Computed values

Within r²SCAN+SOC, titanium tantalum germanide (TiTaGe) (P4/nmm, no. 129) is found to have a volume of 17.0 Å^3/atom.

delafossite PdCoO2 (R-3m, no. 166) (+1% uniaxial strain along [0001]) was studied in PET-OMat-S (machine-learned potential), where its volume equals 10.6 Å^3/atom.